When Ti2Cu3Si [P63/mmc] is calculated with r2SCAN meta-GGA, the magnetic moment is 0.45 μB per atom. We ran r2SCAN meta-GGA on Ti2CoIr2AuAl2 [P-4m2] and found that its magnetic moment is 0.24 μB per atom. When manganese antimony telluride [C2/m] is calculated with r²SCAN+rVV10, the magnetic moment is 0.00 μB per atom. When CeLa₂N₃ [C2/c] is calculated with r2SCAN meta-GGA, the magnetic moment is 0.00 μB per atom. We ran r2SCAN meta-GGA on CrPt₆Ta [P4/mmm] and found that its magnetic moment is 0.46 μB per atom. We ran r²SCAN+U on Cl₉Cs₃Pu₂Tl [C2/m] and found that its magnetic moment is 0.73 μB per atom. When AgF₉Rb₃Zn₂ [P-3m1] is calculated with r2SCAN meta-GGA, the magnetic moment is 0.07 μB per atom. We ran r²SCAN+rVV10 on At₅B₄Ce₄ [C2/m] and found that its magnetic moment is 0.00 μB per atom. When CrS₄SnZn [Imma] is calculated with r2SCAN meta-GGA, the magnetic moment is 0.39 μB per atom. We ran r2SCAN meta-GGA on CoMo₂Ni₆ [C2/m] and found that its magnetic moment is 0.00 μB per atom. We ran r²SCAN+rVV10 on C₄H₁₄CuK₂N₆O₈ [P2₁/c] and found that its magnetic moment is 0.03 μB per atom. When AlSnV₄ [Cmmm] is calculated with r2SCAN meta-GGA, the magnetic moment is 0.00 μB per atom. When OsV₇ [I4/mmm] is calculated with r2SCAN meta-GGA, the magnetic moment is 0.00 μB per atom. When Rh₅Ti₆V [Cmmm] is calculated with r2SCAN meta-GGA, the magnetic moment is 0.00 μB per atom. When As₄CrMn₃ [P2/m] is calculated with r2SCAN meta-GGA, the magnetic moment is 1.78 μB per atom. When F₆KPdTl₂ [P2₁/c] is calculated with r2SCAN meta-GGA, the magnetic moment is 0.00 μB per atom. When Rh₅TiZr₆ [Immm] is calculated with r2SCAN meta-GGA, the magnetic moment is 0.22 μB per atom. We ran r²SCAN+U on Ca2MnTiO6 [I4/m] and found that its magnetic moment is 0.00 μB per atom. We ran r2SCAN meta-GGA on Rh₆RuTi [P4/mmm] and found that its magnetic moment is 0.20 μB per atom. We ran r²SCAN+rVV10 on Cs2OsI2Cl4 [I4/mmm] and found that its magnetic moment is 0.00 μB per atom. We ran r2SCAN meta-GGA on CrV₂W [P4/mmm] and found that its magnetic moment is 0.00 μB per atom. We ran r2SCAN meta-GGA on Zr2TiSn [P4/mmm] and found that its magnetic moment is 0.00 μB per atom. We ran r2SCAN meta-GGA on Ba₂Ir₃O₁₂Pd [R-3m] and found that its magnetic moment is 0.00 μB per atom. We ran r2SCAN meta-GGA on Hf₅MnRu₄ [P4/mmm] and found that its magnetic moment is 0.01 μB per atom.